First-principles data

r2SCAN+rVV10 predicts that free-standing h-BN monolayer with one B vacancy and one Li adatom, at 4% biaxial tensile strain (as adsorbed) has a Bader charge of Li of 0.90 e, a Hirshfeld moment of Li of 0.02 μB, a net spin moment of 2 μB and a shortest Li-N distance of 1.99 Å.

r2SCAN meta-GGA gives a (010)-oriented surface of zirconium silicide ZrSi2 in Cmcm (C49 structure, axes c < a < b, 22.3 Å slab, with a stepped cut in a cell of 3.67 × 7.37 Å, on one of the slab's two faces, for the outermost Si atom) a Bader charge (the lower of its 2 distinct values) of -0.64 e, a Bader charge (the higher of its 2 distinct values) of -0.44 e, a shortest Si-Si distance (the lower of its 2 distinct values) of 2.295 Å and a shortest Si-Si distance (the higher of its 2 distinct values) of 2.309 Å.

r2SCAN meta-GGA predicts that Mg-doped antipolar orthorhombic Pbca Hf0.5Zr0.5O2 with 6.25% Mg on the cation sites and 3.12% charge-compensating O vacancies on the O sites (in-plane lattice fixed to the polar phase's (111) plane at +2% biaxial strain, most stable orientation of this phase, one Hf15Zr15Mg2O62 special quasirandom structure) (remark: not checked against measurements) has an energy relative to the polar Pca21 film of -3.2 meV per formula unit.

rev-vdW-DF2 predicts that Pt(PF3) adsorbed on Si-terminated PtSi(011) (axes b < a < c) precovered with 12.7 Pt per nm² (1.58 nm² cell) (remark: this method missed its lab check on clean surfaces; the surface itself rearranges; the layer rearranges into a lower form than its reference; an adsorbed state may be short-lived; the layer is metastable) has a formation energy (against Pt(s), HF(g), PH3(g) and H2(g)) of -2.90 eV and a change in adsorption energy from the clean surface (positive if weaker) of -0.13 eV.

HISS gives interstitial H near the interface of HfO2/SiO2 on Si(110) (6.5 Å into the Si from interface 1, the upper (110) face of Si against SiO2, bonded to 2 Si at charge +1, bonded to 1 Si at charge -1, Fermi level at the VBM of Si, against H2 molecules) (remark: one site in one model; not checked against measurements) a formation energy (charge +1) of 0.68 eV, a formation energy (charge 0) of 1.93 eV and a formation energy (charge -1) of 2.81 eV.

HSE06 hybrid DFT predicts that Al on Zr's site next to C on O's site in monoclinic ZrO2 in P21/c (in its lowest form at each charge) (remark: not checked against measurements) has a relaxation volume (charge +1, Fermi level at the valence band top) of -0.5 Å³, a relaxation volume (charge +1, Fermi level at the conduction band bottom) of -1.1 Å³, a slope of the formation energy with tensile biaxial strain in the (001) plane (charge +1, Fermi level at the valence band top) of -83 meV/% and a slope of the formation energy with tensile strain under uniaxial stress along [100] (charge +1, Fermi level at the valence band top) of -79 meV/%.

r2SCAN on HSE06 geometries predicts that the Si–Hf complex (Si_Al–Hf_Al) in theta-Al2O3 (charge -1, spin 1/2, on the Al site with 4 O at a mean 1.77 Å and the Al site with 6 O at a mean 1.93 Å, about Cs symmetry, nucleus: O with 4 Al at 1.81 to 1.99 Å, 4.21 Å from the atom with the most spin, mean of 2 alike) has a quadrupole coupling eQVzz/h of ¹⁷O of -0.84 MHz and a net spin on the atom (in its Voronoi cell) of 0.019 electrons.

PBEsol on HSE06 geometries predicts that the N–B complex (N_C–B_C) in 3C-SiC in F-43m (3C polytype, charge +1, spin 1/2, about Cs symmetry, nucleus: Si with 4 C at 1.88 to 1.90 Å, 4.76 Å from the atom with the most spin, mean of 2 alike) has a net spin on the atom (in its Voronoi cell) of 0.011 electrons.

r2SCAN ΔSCF on r2SCAN+rVV10 geometries gives a Zr atom (in Cl3Zr; bonded to 3 Cl, and to 3 N of the surface) of the adsorbed product of the step N-H* + ZrCl4 → N-ZrCl3* + HCl on TiN(111), with a full layer of NH in the places of the next N (coverage 1.08 per nm²) (remark: its lab check passed, but had no case like this; an idealized termination; its calibration, in a metal, may not carry over; the product may have lower forms; less sure for a transition metal in a compound) a core-level Zr 3d5/2 binding energy (from the Fermi level, calibrated to one measured line) of 181.15 eV.

r2SCAN meta-GGA predicts that the (10-10) surface of TaN in P-62m (ε-phase structure, 18.0 Å slab, with a stepped cut in a cell of 2.91 × 10.40 Å, on one of the slab's two faces, for the Ta atom 1.56 Å below the outermost atom) (remark: r2SCAN probably overstates the clean faces' magnetism; may depend on the slab's thickness) has a Bader charge of 1.30 e and a shortest Ta-N distance of 2.136 Å.

ωB97M-V/SMD//B3LYP-D4 predicts that Ge-Si bond oxidation in an aqueous medium with ClO⁻ as the oxidant (SiGe represented by a GeH2(OH)-SiH3 cluster) (3 additional explicit water molecules, 1 M etchant, stepwise oxidation) (remark: this method missed its lab check; only the oxidant's O transfer was searched, and its Cl transfer may be much faster; ωB97M-V's barriers for Ge and SiGe are far above those from measured etch rates) has a gas-phase electronic part of the Gibbs energy barrier at 25 °C of -69.2 kJ/mol, a continuum solvation part of the Gibbs energy barrier at 25 °C of 46.4 kJ/mol, a zero-point part of the Gibbs energy barrier at 25 °C of 11.7 kJ/mol, a thermal enthalpy part of the Gibbs energy barrier at 25 °C of -3.2 kJ/mol and an entropic (-TΔS) part of the Gibbs energy barrier at 25 °C of 59.9 kJ/mol.

r2SCAN+rVV10 on rescaled r2SCAN geometries predicts that N in an interstitial position in cobalt silicide CoSi in P213 (N2 partial pressure of 1 bar, provided no compound precipitates) (remark: not checked against measurements) has a log10 of the solubility in N atoms per host atom (100 °C) of -42.9, a log10 of the solubility in N atoms per host atom (400 °C) of -25.8 and a log10 of the solubility in N atoms per host atom (800 °C) of -17.8.

HSE06 on r2SCAN geometries gives a Ga atom (bonded to 4 O; 2.54 Å from the defect) at an O vacancy with one H 4.6 Å away (charge +1; as H on metal; the missing O was bonded to 1 In and 3 Zn; the metals nearest to the vacant site are Zn at 1.9 Å, Zn at 2.3 Å, In at 2.6 Å, Zn at 2.9 Å and Ga at 3.2 Å) in amorphous InGaZnO4 (cooled at 270 K/ps) (remark: such values missed their lab check; a learned potential made the glass; includes a lasting rearrangement of the glass; the sign means little, as η is near 1) a quadrupole coupling C_Q of ⁷¹Ga of -18.8 MHz.

r2SCAN ΔSCF predicts that an In atom (neighbours O at 2.17, 2.21, 2.24, 2.25 and 2.26 Å; H at 1.85 Å; nearest metal Ga at 3.20 Å; 1.85 Å from the defect) at an O vacancy with one H 3.7 Å away (charge -1; as H on metal; the missing O was bonded to 4 In; the metals nearest to the vacant site are Ga at 1.7 Å, In at 1.7 Å, In at 1.8 Å, In at 3.2 Å and Zn at 3.6 Å) in a-In–Ga–Zn–O with cation ratio In:Ga:Zn = 4:1:1 (remark: not checked against measurements; a learned potential made the glass; it may ionize in a larger cell; metals trap two of the electrons, and in HSE06 such forms are almost never as stable as charge +1; without the cell's charged background, about 0.2 eV higher per unit of positive charge) has a core-level In 3d binding-energy shift (relative to its element's mean in the defect-free film) of -0.07 eV.

HSE06 hybrid DFT predicts that interstitial O near the interface of SiO2 on 4H-SiC(11-20) (7.4 Å into the 4H-SiC from interface 2, bonded to 1 C + 2 Si at charge +2, bonded to 4 Si at charge -2) (remark: one site in one model; its depth differs with its charge; this method missed its lab check) has a transition level above valence band of 4H-SiC (0/-2) of 2.57 eV, a transition level below conduction band of 4H-SiC (0/-2) of 0.57 eV, a transition level above valence band of amorphous SiO2 (0/-2) of 4.70 eV and a transition level below conduction band of amorphous SiO2 (0/-2) of 2.77 eV.

r2SCAN meta-GGA gives an In atom (bonded to 5 O; to 6 O without the defect; 3.95 Å from the defect) at an O vacancy holding one H (charge +1; as H on metal; the missing O was bonded to 2 Ga and 1 Zn; nearest metals Ga at 1.7 Å, Zn at 2.1 Å, Ga at 2.8 Å, Zn at 2.9 Å and In at 3.4 Å) in a-In–Ga–Zn–O with cation ratio In:Ga:Zn = 2:1:2 (remark: not checked against measurements; a learned potential made the glass; includes a lasting rearrangement of the glass; without the cell's charged background, about 0.2 eV higher per unit of positive charge; with the core hole its sign may differ) an initial-state In 1s binding-energy shift (relative to its element's mean in the defect-free film) of 0.29 eV and an initial-state In 1s binding-energy shift (relative to the same atom without the defect) of 0.41 eV.

optB88-vdW//rev-vdW-DF2 predicts that PF2 adsorbed on tetragonal MoSi2(110) with mixed Mo/Si termination (remark: the same calculation in rev-vdW-DF2 missed its lab check; some starts fell apart, so it may be short-lived) has a formation energy (against HF(g), PH3(g) and H2(g)) of -1.90 eV.

DFT (PBEsol) predicts that polar Pca2₁ ZrO2 containing Sr on 6.25% of cation sites together with compensating O-site vacancies on 3.12% of O sites ((111) film, equibiaxial strain 0%, one SQS realization, cell contents Zr30Sr2O62) (remark: not checked against measurements) has a theoretical band gap (counting any defect levels) of 3.5 eV.

optB88-vdW//rev-vdW-DF2 predicts that the reaction Cu(P(CH3)3)(acac)* → Cu(P(CH3)3)* + acac* on Al-terminated θ-CuAl2(001) precovered with 10.9 Al per nm² (1.83 nm² cell, acac: acetylacetonate) (remark: the same calculation in rev-vdW-DF2 missed its lab check on clean surfaces' barriers; the saddle has no imaginary mode on a rigid slab; an earlier saddle may be higher; it binds differently on the clean surface; the clean surface's cell may differ in width; the clean surface's value is doubtful; the top lies below the separated reactants or products) has an energy of the transition state less that on the clean surface, both relative to the gas of 0.51 eV.

HSE06 hybrid DFT gives a P substitutional on Sb in Al4Sb3As in P-43m (atomically ordered alloy) an only stable charge of 0.00 e.

transition-state theory on r2SCAN+rVV10 gives the etch step (*Ge)2(*GeH)Ge(SH) + HF(g) + H2O(g) → (*Ge)2GeF(SH) + *GeH2 + H2O(g) (HF breaking the Ge-Ge dimer bond, with H2O as the proton's relay) on Ge(100) 2×1 with each dimer SH-capped on one atom and H-capped on the other, the SH-capped atoms all on the same side of the row (initial geometry of the site Ge: Ge–S 2.26 Å, Ge–Ge 2.45, 2.46 and 2.50 Å, 1.28 nm² in-plane cell) (remark: this method missed its lab check on barriers) a log10 of the rate constant of crossing the barrier in s⁻¹ (from the adsorbed state, 25 °C) of -13.9, a log10 of the rate constant of crossing the barrier in s⁻¹ (from the adsorbed state, 250 °C) of -3.0 and a log10 of the rate constant of crossing the barrier in s⁻¹ (from the adsorbed state, 600 °C) of 2.7.

r2SCAN+rVV10 predicts that the band of the skeletal bend at Mo bonded to Cl and three O (mixed with the skeletal bend at In bonded to six O; one mode per cell) at the reacting site after the step MoO2Cl2 → MoO2Cl* + Cl* on bare cubic bixbyite In2O3(111) (simulation cell of 1.8 nm²) (remark: not checked against measurements; other bonds also changed, which the equation doesn't show; noisy force constants; the product may have lower forms) has an infrared intensity (per cell, field normal to the surface) of 0.0 km/mol.

PBEsol ΔSCF on HSE06 geometries predicts that an Al atom (bonded to 4 O at 1.77 to 1.90 Å and 1 F at 1.96 Å; bonded to the added F; 1.8 Å into the amorphous Al2O3 from the interface at the Ga face (0001) of Al0.25Ga0.75N) at a Ga dangling bond (backed by three N) with added F (charge 0; 0.2 Å into the Al0.25Ga0.75N from the interface at the Ga face (0001) of Al0.25Ga0.75N) in a stack of Al2O3 on Al0.25Ga0.75N(0001) (remark: atoms' shifts narrowly missed their lab check; one small model of the interface; the glass has partly ordered; the frozen core made Al's shifts 12% off in test molecules) has a core-level Al 2p binding-energy shift (relative to the same atom without the defect) of 0.02 eV, an initial-state part of the Al 2p shift (relative to the same atom without the defect) of -0.02 eV and a final-state (screening) part of the Al 2p shift (relative to the same atom without the defect) of 0.04 eV.

r2SCAN+rVV10 gives a Ge atom (in GeH3; bonded to 3 H, and to 3 Cu of the surface) of the adsorbed product of the step GeH4 → GeH3* + H* on bare Cu(111) (coverage 1.14 per nm²) (remark: the product may have lower forms) a shortest bond length Ge-H of 1.53 Å, a longest bond length Ge-H of 1.66 Å, a shortest bond length Ge-Cu (to the surface) of 2.42 Å, a longest bond length Ge-Cu (to the surface) of 2.64 Å and a height above the adsorbate-free surface's top heavy atom of 2.1 Å.

r2SCAN ΔSCF on r2SCAN+rVV10 geometries predicts that a Si atom (in SiH2; bonded to 2 H, and to Cl and Si of the surface) of reacted SiH2 (turned into ClH2Si (with Cl from the slab, on Si)) on Cl–Si(100)(2×1) with one Si–Cl bond per dimer atom (0.85 nm⁻² coverage) (remark: its lab check passed, but had no case like this; other products may be lower) has a core-level Si 2p3/2 binding energy (from the vacuum level of the adsorbate-free surface, calibrated to one measured line) of 106.17 eV, a core-level Si 2p3/2 binding-energy shift (relative to the substrate's own line) of 1.24 eV, an initial-state part of the Si 2p3/2 shift (relative to the substrate's own line) of 0.17 eV and a final-state (screening) part of the Si 2p3/2 shift (relative to the substrate's own line) of 1.07 eV.

HSE06 hybrid DFT gives S-decorated O vacancy near the interface of amorphous HfO2 on amorphous InGaZnO4 (d_int = 5.7 Å (in a-HfO2, from interface #1)) (remark: one site in one model; the defect moves or rebonds away from this site; its depth differs with its charge) a net spin moment (charge state +2) of 0.00 μB, a length of the S atom's shortest bond, to O (charge state +2) of 1.688 Å and an intrinsic atomic orbital (IAO) charge of the S atom (charge state +2) of 0.08 e.

rev-vdW-DF2//r2SCAN+rVV10 predicts that the reaction Zr* + 4 F* + 3 HCl(g) → Zr vacancy + ZrFCl3(g) + 3 HF(g) at a top Zr atom (originally bonded to 6 F; already out on the surface, 6.4 Å from its lattice site) on fluorinated monoclinic ZrO2(-111), with 18.0 F per nm² (in a rebuilt form of the surface, 1.33 nm² cell) (remark: r2SCAN+rVV10 missed its lab check on which materials etch; the surface has many rebuilt forms, and lower ones may exist; the surface is metastable, as it has a lower form) has an overall reaction energy per atom removed of 2.69 eV.

r2SCAN on r2SCAN+rVV10 geometries predicts that a surface N atom (bonded to 2 H and 2 Si; donating 2 H bonds to O; 1.3 Å below the adsorbate-free surface's top heavy atom) beside intact adsorbed Si2Cl6 on β-Si3N4(0001) slab terminated by 6.0 OH and 6.0 NH per square nanometer of surface (0.67 nm⁻² coverage) (remark: the surface is metastable, as it has a lower form; partly dissociated, with a bond stretched by over 18%; a bond of the surface opens) has a Bader charge of N (ground state) of -1.78 e and a Bader charge of N (with the core hole, counting its charge) of -1.54 e.

r2SCAN ΔSCF on r2SCAN+rVV10 geometries gives an Al atom (bonded to 3 Cl, and to Ge of the surface) of intact adsorbed AlCl3 on p(2×2) asymmetric-dimer phase of clean Si0.5Ge0.5(100) (0.82 nm⁻² coverage) (remark: its lab check passed, but had no case like this; one random arrangement of the alloy; its calibration, in a metal, may not carry over) a core-level Al 2p3/2 binding energy (from the vacuum level of the adsorbate-free surface, calibrated to one measured line) of 79.42 eV.

ωB97X-D3(BJ) gives SiHCl3 + BBr3 → SiBrCl3 + BHBr2 (gas-phase ligand exchange) a Si-H distance (reacting bond in the first reactant) of 1.47 Å, a Si-H Mayer bond order (reacting bond in the first reactant) of 0.94, a Hirshfeld charge on the Si in the first reactant of 0.35 e, a B-Br distance (reacting bond in the second reactant) of 1.89 Å, a B-Br Mayer bond order (reacting bond in the second reactant) of 1.38 and a Hirshfeld charge on the B in the second reactant of 0.09 e.

HSE06 hybrid DFT gives interstitial H near the HfO2/GaN(0001) interface (4.6 Å into amorphous HfO2 from interface 2, N face (000-1) of GaN against HfO2, bonded to 1 O at charge +1 and to 3 Hf at charge -1) (remark: one site in one model; this method missed its lab check; includes rebonding) a mass-weighted displacement ΔQ between the charge states (+1/-1) of 17.0 amu^½ Å.

optB86b-vdW on r2SCAN geometries predicts that interstitial Ta in MoN in Pnma (remark: not checked against measurements; the perfect host can distort, which makes this less sure; it pushes an atom of Mo off its site) has a solution energy (against bulk Ta) of 6.96 eV.